Simulation summary

BaCu$_{3}$Si (R3m)
functional: HSE06
heat of formation: -0.14 eV per atom

InGa2PAs2 (Cm)
functional: r2SCAN
heat of formation: -0.43 eV per atom